Simulation summary

We ran r2SCAN+rVV10 on a shorted capacitor of wurtzite Al0.67Sc0.33N (0001) between Pt(111) electrodes (8 cation planes thick, ordered alloy with zigzag chains of the rarer cation, fcc Pt strained to fit the film, abrupt single-domain model, with Sc in place of all the outermost cations at its top interface, polarized toward the top interface, at the interface that the polarization points toward) (remark: not checked against measurements) and found that its areal number density of film Sc to electrode Pt contacts is 28.9 per nm², its shortest contact distance between film Sc and electrode Pt atoms is 2.70 Å and its mean separation of film Sc and electrode Pt atoms in contact across the interface is 3.04 Å.